DFT results

r²SCAN predicts that Zn3Ni2Zr (P6/mmm, No. 191) has a lattice constant a of 4.877 Å, a lattice constant c of 4.073 Å, a density of 8.011 g/cm³ and a mean distance to the nearest neighbour of 2.514 Å.
vdW-DF2 gives Mg3ZnSe4 (Amm2) a volume of 27.3 Å³/atom.
PET-OMat-S (machine-learned potential) predicts that ordered Sr0.5Ca0.5PbTe0.5Se1.5 (Pm, No. 6) has a shear modulus (Hill average) of 24.21 GPa, a Young's modulus (Hill average) of 60.86 GPa, a highest zone-centre vibration of the computed cell of 175.9 cm⁻¹, a Poisson's ratio (Hill average) of 0.257, a longitudinal speed of sound in a polycrystal of 3.504 km/s and a transverse speed of sound in a polycrystal of 2.005 km/s.
PET-OMAD-S (machine-learned potential) predicts that LaPd2Si (R-3m) has an elastic constant C44 of 9.90 GPa, a Poisson's ratio (Hill average) of 0.400, a longitudinal speed of sound in a polycrystal of 3.976 km/s, a transverse speed of sound in a polycrystal of 1.625 km/s and an elastic Debye temperature of 202.8 K.
GGA-PBEsol gives Ca6Se3O2 (C2/m, No. 12) (biaxially strained by -1% in the (001) plane) a lowest optical phonon at the zone centre (negative if imaginary) of 82.02 cm⁻¹.
DD-RSH-CAM predicts that Al2Ga2BN5 (Imm2, No. 44) has a calculated band gap of 5.03 eV.
HSE gives PdLa2Mg2 (I4/mmm, No. 139) (biaxially strained by +3% in the (001) plane) an energy relative to the unstrained cell of 8.808 meV/atom and a mean in-plane stress, positive in tension of 1.791 GPa.
Experiment gives Ti2Ca3O7 (Cmc21) a formation enthalpy of -3950.5 kJ/mol (298 K). vdW-DF-C09 gives Ti2Ca3O7 (I4/mmm, No. 139) (remark: doubtful: it includes the strain energy of another functional's geometry) an energy of formation of -3.43 eV/atom.
PBEsol+D3(BJ) gives alpha-Sn (Fd-3m) (+4.5% biaxial strain in the (001) plane, other dimensions held) a density of states within about 0.2 eV of the Fermi level of 0.102 states/eV per atom, an energy relative to the unstrained cell of 37.77 meV/atom and a mean in-plane stress, positive in tension of 3.605 GPa.
As measured, unstrained La2O3 (P-3m1) has a band gap of 5.4 eV. HSE gives hexagonal lanthanum oxide (biaxially strained by +2.4% in the (10-10) plane, cell otherwise fixed) a calculated band gap of 5.16 eV.
PET-OMAD-S (machine-learned potential) predicts that InGa3N4 (Cm) has a bulk modulus of 165 GPa.
GGA-PBEsol predicts that LaTi2Ir3 (P4/mmm) has an elastic constant C44 of 74.79 GPa, a Poisson's ratio (Hill average) of 0.306, a longitudinal speed of sound in a polycrystal of 4.616 km/s, a transverse speed of sound in a polycrystal of 2.438 km/s and an elastic Debye temperature of 317.2 K.
rev-vdW-DF2 predicts that AlPSiSe (P3m1, No. 156) has a mean electron mass of 0.46 m_e.
GGA-PBEsol gives CaCdGa3 (I-4m2) (remark: without LO-TO splitting) a top optical phonon of 249 cm-1.
SevenNet-0 (machine-learned potential) gives InRuBa2O6 (Fm-3m, No. 225) (remark: not the ground state; without LO-TO splitting) a top optical phonon of 704 cm-1.
PET-OMat-S (machine-learned potential) gives Sc2AlGaN4 (R3m) an energy of formation of -1.25 eV/atom.
HSE gives AlB2N3 (Cm) a calculated smallest direct gap of 4.644 eV.
HSE predicts that Ba3CaMg2 (P4/mmm) has a volume of 46.6 Å³/atom.
SevenNet-0+D3(BJ) (machine-learned potential) predicts that AlRhI6 (C2, No. 5) has a bulk modulus of 18 GPa.
AM05 gives CaSe2 (C2/c, No. 15) a calculated band gap of 0.27 eV.
r²SCAN predicts that MoNb7C4 (P3m1, No. 156) has a density of states within about 0.4 eV of the Fermi level of 0.419 states/eV per atom, a highest zone-centre vibration of the computed cell of 641.6 cm⁻¹ and an energy of mixing from Mo2C and Nb2C in the P-3m1 structure of -6.672 meV/atom.
MACE-MPA-0+D3(BJ) (machine-learned potential) gives bismuth sulfobromide (P2_1/m, No. 11) a lowest optical phonon at the zone centre (negative if imaginary) of 39.95 cm⁻¹.
OFR2 predicts that GaSbO4 (P2/c) has an energy of formation of -1.67 eV/atom.
r²SCAN predicts that Y2Zr2Zn3Cd (I4mm) has a volume of 21.2 Å³/atom.